First-principles data

Calculations on Ca6Mg3AgAu2 [Cmmm] with r2SCAN meta-GGA yield a formation energy of -0.36 eV/atom.
With r2SCAN meta-GGA, we obtain for MgPdO3 [R-3] a volume of 10.5 Å³/atom.
Calculations on ordered Sc2S0.5Se2.5 [C2/m] with HSE06 hybrid DFT yield a formation energy of -1.91 eV/atom.
Calculations on CuAgZnSiSTe3 [P1] with HSE06 hybrid DFT yield a longest distance from Ag to its first shell of neighbours of 2.771 Å.